First-principles data

hexagonal Zr6CuBi2 (P-62m, No. 189)
functional: DFT-r2SCAN
bulk modulus: 110 GPa